According to HISS, Ba$_2$CoPtN (P4/mmm) (under 2 GPa) has a net moment of 0.0 μB per atom. According to r2SCAN, MgCdCu$_4$O$_6$ (Pmm2) has an energy of formation of -1.2 eV per atom.